RPBE at r²SCAN's lattice run on 4H-SiC (P63mc), vanadium (V, which isn't a vacancy) on Si's site next to interstitial F, 4H polytype, charge +1, Cs symmetry, atom: the defect's F, with 1 C and 1 V as neighbours (remark: further local modes may be missing) finished: largest wavenumber from the one-atom partial Hessian (rest of the lattice frozen) = 732 cm^-1
r2SCAN run on diamond cubic Si (Fd-3m, no. 227), fluorine-bismuth pair (F_i–Bi_Si), charge 0, C3v symmetry, atom: the defect's F, with 1 Si as neighbours finished: largest wavenumber from the one-atom partial Hessian (rest of the lattice frozen) = 465 cm^-1, Einstein-oscillator wavenumber ν̃_E for one atom vibrating along its second-stiffest axis in an otherwise rigid lattice = 264 cm^-1, single-atom vibrational frequency in the softest direction with all other atoms frozen = 263 cm^-1
r2SCAN run on monoclinic HfO2 (P21/c, no. 14), zirconium-carbon pair (Zr_Hf–C_O), charge +4, at a 3-fold site of O, C1 symmetry, atom: the defect's C, with 2 O, 1 Zr and 1 Hf as neighbours finished: largest wavenumber from the one-atom partial Hessian (rest of the lattice frozen) = 1074 cm^-1, Einstein-oscillator wavenumber ν̃_E for one atom vibrating along its second-stiffest axis in an otherwise rigid lattice = 992 cm^-1, single-atom vibrational frequency in the softest direction with all other atoms frozen = 507 cm^-1
r2SCAN run on beta-Si3N4 (P63/m), S on N's site, charge +1, C3h symmetry, atom: the defect's S, with 3 Si as neighbours finished: largest wavenumber from the one-atom partial Hessian (rest of the lattice frozen) = 502 cm^-1, Einstein-oscillator wavenumber ν̃_E for one atom vibrating along its second-stiffest axis in an otherwise rigid lattice = 502 cm^-1, single-atom vibrational frequency in the softest direction with all other atoms frozen = 243 cm^-1
r2SCAN run on low quartz (SiO2), lithium-carbon pair (Li_i–C_Si), charge +1, C2 symmetry, atom: the defect's C, with 4 O as neighbours finished: largest wavenumber from the one-atom partial Hessian (rest of the lattice frozen) = 1004 cm^-1, Einstein-oscillator wavenumber ν̃_E for one atom vibrating along its second-stiffest axis in an otherwise rigid lattice = 932 cm^-1, single-atom vibrational frequency in the softest direction with all other atoms frozen = 878 cm^-1